Simulation summary

Crystal  System  Functional  Remark  Result
a-SiO$_2$ (1.4 free OH nm⁻²)  etch step (*O)3Si(OH) + HF(g) → (*O)2SiF(OH) + *OH (HF breaking the Si-O back bond), initial d(Si-O) = 1.62, 1.64, 1.64, 1.66 Å at the reacting Si, 1.64 Å bond broken, cell area 1.45 nm²  transition-state theory on r2SCAN+rVV10  this method missed its lab check on barriers; a lower adsorbed state, with the proton already passed, may exist; one patch of a glass that a learned potential made; one site of one small amorphous model; the surface is metastable, as it has a lower form  log₁₀[k(25 °C)/s⁻¹] for reaction from the adsorbed complex -4.8; log₁₀[k(250 °C)/s⁻¹] for reaction from the adsorbed complex 2.3; log₁₀[k(600 °C)/s⁻¹] for reaction from the adsorbed complex 6.1
Si(100)-(2×1) surface with one NH$_2$ and one H per dimer (all NH$_2$ on the same side of the dimer row)  etch step (*Si)2(*SiH)Si(NH2) + HF(g) + H2O(g) → (*Si)2SiF(NH2) + *SiH2 + H2O(g) (HF breaking the Si-Si dimer bond, with H2O as the proton's relay), 1.18 nm² supercell  transition-state theory on RPBE//r2SCAN+rVV10  r2SCAN+rVV10 missed its lab check on barriers  log₁₀[k(25 °C)/s⁻¹] for reaction from the adsorbed complex -21.3; log₁₀[k(250 °C)/s⁻¹] for reaction from the adsorbed complex -6.9; log₁₀[k(600 °C)/s⁻¹] for reaction from the adsorbed complex 0.8
otherwise hydrogen-covered silicon (110) surface  reaction SiH4(g) → SiH3* + H* (dissociative adsorption) at two bonded surface atoms (bare Ge and bare Ge), surface cell area 1.25 nm²  transition-state theory on HSE06-D3(BJ)//r2SCAN+rVV10 with a CCSD(T) cluster correction  r2SCAN+rVV10 missed its lab check on barriers  lg(k/s⁻¹), adsorbed state → TS, at 800 °C 7.9
otherwise H-covered Ge(001) with a (2×1) reconstruction  reaction AsH2C(CH3)3(g) → AsHC(CH3)3* + H* (dissociative adsorption) at the two atoms of one dimer (bare Ge and bare Ge), surface cell area 2.56 nm²  transition-state theory on HSE06-D3(BJ)//r2SCAN+rVV10 with a ωB97M-V cluster correction  r2SCAN+rVV10 missed its lab check on barriers  lg(k/s⁻¹), adsorbed state → TS, at 300 °C 4.9; lg(k/s⁻¹), adsorbed state → TS, at 400 °C 6.1; lg(k/s⁻¹), adsorbed state → TS, at 500 °C 7.0